tetragonal Ga3Y5 (100) surface [P4/ncc], outermost layer Y, subsurface Y and Ga / DFT-r2SCAN / surface energy σ 1.2 J/m^2